hexagonal La2O3 (P-3m1), Si on La's site next to interstitial H, charge +1, spin 1/2, about C1 symmetry, nucleus: La with 7 O at 2.32 to 2.86 Å, 3.79 Å from the atom with the most spin by DD-PBE0 on HSE06 geometries (remark: this charge is never the stable one; probably depends on the cell's size) => spin-up minus spin-down electron count in the atom's Voronoi cell 0.122 electrons
sinoite (Si2N2O), carbon–boron complex (C_{N}–B_{Si}), charge -1, spin 1/2, about C1 symmetry, nucleus: C with 1 B at 1.63 Å and 2 Si at 1.81 Å, part of the defect and with the most spin by r²SCAN on HSE06 geometries => spin-up minus spin-down electron count in the atom's Voronoi cell 0.789 electrons
4H-SiC (P63mc, No. 186), gallium–chlorine complex (Ga_{Si}–Cl_{C}), 4H polytype, charge +1, spin 1/2, on the hexagonal site of C and the hexagonal site of Si, about Cs symmetry, nucleus: C with 4 Si at 1.83 to 1.91 Å, 1.83 Å from the atom with the most spin by r²SCAN on HSE06 geometries => spin-up minus spin-down electron count in the atom's Voronoi cell 0.027 electrons
hafnon (HfSiO4), phosphorus–lanthanum complex (P_{Si}–La_{Hf}), charge -1, spin 1/2, about C1 symmetry, nucleus: Si with 4 O at 1.62 to 1.63 Å, 3.29 Å from the atom with the most spin by hybrid DFT (HSE06) (remark: this charge is never the stable one) => spin-up minus spin-down electron count in the atom's Voronoi cell 0.009 electrons, d-orbital spin population in the atom's PAW sphere 0.001 electrons
GaP, magnesium–cadmium complex (Mg_{Ga}–Cd_{Ga}), charge -1, spin 1/2, about Cs symmetry, nucleus: P with 4 Ga at 2.36 to 2.37 Å, 7.72 Å from the atom with the most spin by DD-PBE0 on HSE06 geometries => spin-up minus spin-down electron count in the atom's Voronoi cell 0.031 electrons
β-Si3N4, hafnium–boron complex (Hf_{Si}–B_{Si}), charge 0, spin 1/2, about Cs symmetry, nucleus: Si with 4 N at 1.69 to 1.76 Å, 1.76 Å from the atom with the most spin by r²SCAN on HSE06 geometries => spin-up minus spin-down electron count in the atom's Voronoi cell 0.004 electrons
diamond-cubic Ge (Fd-3m), Ga on Ge's site next to a vacancy of Ge, at the measured lattice, charge 0, spin 1/2, about Cs symmetry, nucleus: Ge with 3 Ge at 2.48 to 2.53 Å, 3.58 Å from the atom with the most spin, mean of 2 alike by DD-PBE0 on HSE06 geometries (remark: sensitive to the k-mesh) => spin-up minus spin-down electron count in the atom's Voronoi cell 0.041 electrons
ZrHfO4 (Pc, No. 7), lanthanum–fluorine complex (La_{Hf}–F_{O}), polar orthorhombic phase, Hf and Zr in alternate (001) planes, charge +1, spin 1/2, on the O site with 1 Hf and 2 Zr at a mean 2.11 Å, about C1 symmetry, nucleus: La with 7 O at 2.29 to 2.98 Å and 1 F at 2.45 Å, part of the defect, 2.32 Å from the atom with the most spin by hybrid DFT (HSE06) (remark: a lower, rearranged state exists) => spin-up minus spin-down electron count in the atom's Voronoi cell 0.032 electrons, atomic s spin population ρs (PAW sphere) 0.003 electrons, p-orbital spin population in the atom's PAW sphere 0.019 electrons, d-orbital spin population in the atom's PAW sphere 0.008 electrons, f-electron spin density integrated over the atomic PAW sphere 0.005 electrons
cubic Y2O3 (Ia-3), Al on Y's site, charge +1, spin 1/2, on the Y site with 6 O at a mean 2.28 Å, about C1 symmetry, nucleus: Y with 6 O at 2.21 to 2.35 Å, 2.32 Å from the atom with the most spin by DD-PBE0 on HSE06 geometries => spin-up minus spin-down electron count in the atom's Voronoi cell -0.007 electrons
zinc-blende SiGe, iron dopant on a silicon site (Fe_{Si}), an ordered alloy, charge 0, spin 2, about C3v symmetry, nucleus: Si with 4 Ge at 2.39 to 2.40 Å, 7.86 Å from the atom with the most spin, mean of 6 alike by hybrid DFT (HSE06) => spin-up minus spin-down electron count in the atom's Voronoi cell 0.008 electrons, atomic s spin population ρs (PAW sphere) 0.001 electrons, p-orbital spin population in the atom's PAW sphere 0.003 electrons
monoclinic ZrO2 (P21/c, No. 14), fluorine–fluorine complex (F_{i}–F_{O}), charge -1, spin 1/2, on the O site with 3 Zr at a mean 2.09 Å, about C1 symmetry, nucleus: Zr with 6 O at 2.03 to 2.30 Å and 1 F at 2.34 Å, 3.42 Å from the atom with the most spin by DD-PBE0 on HSE06 geometries => spin-up minus spin-down electron count in the atom's Voronoi cell 0.031 electrons
baddeleyite-type HfO2, silver dopant on a hafnium site (Ag_{Hf}), charge 0, spin 1/2, about C1 symmetry, nucleus: Hf with 7 O at 2.04 to 2.25 Å, 3.48 Å from the atom with the most spin by r²SCAN on HSE06 geometries => spin-up minus spin-down electron count in the atom's Voronoi cell -0.001 electrons
C (Fd-3m), Cd on C's site, charge -1, spin 1/2, about C3v symmetry, nucleus: Cd with 12 C at 1.90 to 2.60 Å, part of the defect, 1.94 Å from the atom with the most spin by PBEsol on HSE06 geometries (remark: a mean over unlike nuclei or directions) => spin-up minus spin-down electron count in the atom's Voronoi cell 0.124 electrons
GaAs, vacancy–gallium complex (V_{As}–Ga_{As}), charge +2, spin 1/2, about Cs symmetry, nucleus: Ga with 4 Ga at 2.35 to 2.46 Å, part of the defect and with the most spin by PBEsol on HSE06 geometries (remark: probably depends on the cell's size) => spin-up minus spin-down electron count in the atom's Voronoi cell 0.167 electrons
wurtzite AlN (P63mc), Ge on Al's site next to a vacancy of N, charge -1, spin 1/2, about Cs symmetry, nucleus: Al with 4 N at 1.86 to 1.90 Å, 5.27 Å from the atom with the most spin, mean of 2 alike by DD-PBE0 on HSE06 geometries (remark: this charge is never the stable one) => spin-up minus spin-down electron count in the atom's Voronoi cell 0.007 electrons
β-Ga2O3 (C2/m, No. 12), titanium–calcium complex (Ti_{Ga}–Ca_{Ga}), charge +1, spin 1/2, on the Ga site with 6 O at a mean 2.00 Å and the Ga site with 6 O at a mean 2.00 Å, about C1 symmetry, nucleus: Ca with 6 O at 2.14 to 2.30 Å, part of the defect, 2.3 Å from the atom with the most spin by PBEsol on HSE06 geometries => spin-up minus spin-down electron count in the atom's Voronoi cell -0.003 electrons
tetragonal rutile SnO2, platinum dopant on a tin site (Pt_{Sn}), charge +1, spin 1/2, about D2h symmetry, nucleus: Pt with 6 O at 1.94 to 2.00 Å, part of the defect and with the most spin by hybrid DFT (HSE06) => spin-up minus spin-down electron count in the atom's Voronoi cell 0.446 electrons, atomic s spin population ρs (PAW sphere) 0.002 electrons, p-orbital spin population in the atom's PAW sphere 0.001 electrons, d-orbital spin population in the atom's PAW sphere 0.441 electrons
α-Al2O3 (R-3c), C on O's site next to Y on Al's site, charge 0, spin 1, about C1 symmetry, nucleus: Y with 5 O at 2.06 to 2.33 Å and 1 C at 2.35 Å, part of the defect, 2.35 Å from the atom with the most spin by hybrid DFT (HSE06) => spin-up minus spin-down electron count in the atom's Voronoi cell 0.071 electrons, atomic s spin population ρs (PAW sphere) 0.011 electrons, p-orbital spin population in the atom's PAW sphere 0.055 electrons, d-orbital spin population in the atom's PAW sphere 0.066 electrons, f-electron spin density integrated over the atomic PAW sphere 0.015 electrons
Si, nickel–zinc complex (Ni_{i}–Zn_{Si}), charge 0, spin 1, about C3v symmetry, nucleus: Si with 4 Si at 2.35 to 2.37 Å, 4.3 Å from the atom with the most spin, mean of 6 alike by r²SCAN on HSE06 geometries (remark: the ground state is unsure) => spin-up minus spin-down electron count in the atom's Voronoi cell 0.024 electrons
cubic BN (F-43m, No. 216), vacancy–silicon complex (V_{N}–Si_{B}), charge 0, spin 1, about C3v symmetry, nucleus: Si with 3 N at 1.85 Å and 3 B at 2.18 Å, part of the defect and with the most spin by DD-PBE0 on HSE06 geometries => spin-up minus spin-down electron count in the atom's Voronoi cell 0.361 electrons
rutile (TiO2), ruthenium dopant on a titanium site (Ru_{Ti}), charge +2, spin 1, about C2 symmetry, nucleus: Ti with 6 O at 1.83 to 2.12 Å, 3.04 Å from the atom with the most spin, mean of 2 alike by hybrid DFT (HSE06) => spin-up minus spin-down electron count in the atom's Voronoi cell 0.005 electrons, atomic s spin population ρs (PAW sphere) 0.002 electrons, p-orbital spin population in the atom's PAW sphere 0.004 electrons